W self-diffusion along the Σ19 (116)[1-10] symmetric tilt grain boundary in bcc W by RPBE (remark: the same calculation in r2SCAN missed its lab check; may depend on the cell's width) -> minimum activation energy over directions, referenced to bulk diffusion -3.24 eV
Cu self-diffusion along the Σ9 (111)/(-1-15)[1-10] asymmetric tilt grain boundary in fcc Cu by PBEsol (remark: the same calculation in r2SCAN missed its lab check; may depend on the cell's width) -> minimum activation energy over directions, referenced to bulk diffusion -0.95 eV
Ru self-diffusion along the Σ13 (31-40)[0001] symmetric tilt grain boundary in hcp Ru by PBEsol (remark: the same calculation in r2SCAN missed its lab check; may depend on the cell's width) -> minimum activation energy over directions, referenced to bulk diffusion -2.89 eV
Ti self-diffusion along the (10-11)[1-210] symmetric tilt grain boundary in hcp Ti by RPBE (remark: the same calculation in r2SCAN missed its lab check; not relaxed in its magnetic state) -> minimum activation energy over directions, referenced to bulk diffusion -1.09 eV
diffusion of oxygen along the Σ5 (210)[001] symmetrical tilt grain boundary in body-centered cubic molybdenum by PBEsol (remark: the same calculation in r2SCAN missed its lab check; the saddle lies below the minimum in this method, so it's no true barrier) -> minimum activation energy over directions, referenced to bulk diffusion 0.85 eV, Qgb − Qv + E_seg (minimum over directions, E_seg < 0 for segregation) -1.77 eV
boundary self-diffusion in fcc Al along the Σ5 (210)[001] STGB by RPBE (remark: the same calculation in r2SCAN missed its lab check; may depend on the cell's width) -> minimum activation energy over directions, referenced to bulk diffusion -0.76 eV
Al diffusion along the coincidence interface of Cu(111) with Ta-terminated WC-type TaN(0001), matched at 4:3 surface cells, rotated by 30°, TaN strained by -0.6% and -0.6% by r2SCAN (remark: this method missed its lab check; an idealized interface; may depend on the cell's width) -> minimum activation energy over directions, referenced to bulk diffusion -0.69 eV, Qgb − Qv + E_seg (minimum over directions, E_seg < 0 for segregation) -0.87 eV
Ag self-diffusion along the Σ11 (113)[1-10] symmetric tilt grain boundary in fcc Ag by r2SCAN (remark: this method missed its lab check; may depend on the cell's width) -> minimum activation energy over directions, referenced to bulk diffusion -0.48 eV
Ir self-diffusion along the Σ5 (001) twist grain boundary in fcc Ir by PBEsol (remark: the same calculation in r2SCAN missed its lab check; may depend on the cell's width) -> minimum activation energy over directions, referenced to bulk diffusion -2.31 eV
Al self-diffusion along the coherent interface of Al(111) with Ti-terminated TiN(111), matched at 1:1 surface cells, rotated by 0°, TiN strained by -5.6% and -5.6% by RPBE (remark: the same calculation in r2SCAN missed its lab check; an idealized interface; may depend on the cell's width; the saddle lies below the minimum in this method, so it's no true barrier) -> minimum activation energy over directions, referenced to bulk diffusion 0.00 eV
O diffusion along the coincidence interface of Mo(110) with Ta-terminated WC-type TaN(0001), matched at 15:14 surface cells, rotated by 0.4°, TaN strained by 1.4% and -0.7% by PBEsol (remark: the same calculation in r2SCAN missed its lab check; an idealized interface; the saddle lies below the minimum in this method, so it's no true barrier) -> minimum activation energy over directions, referenced to bulk diffusion 1.81 eV, Qgb − Qv + E_seg (minimum over directions, E_seg < 0 for segregation) -0.63 eV